First-principles data

Task: estimate the DFT-HSE06 result for a Si dangling bond (backed by two Si and one Ge, a model of the Pb1 centre) near the interface of SiO2 on Si0.75Ge0.25(001) coherently strained to Si (1.0 Å into the Si0.75Ge0.25 from interface 1, total charge 0, reaction: Si-H + HF → Si-F + H2) (remark: one path at one site in one model; the products have a lower arrangement; not checked against measurements).
Answer: reverse barrier 1.51 eV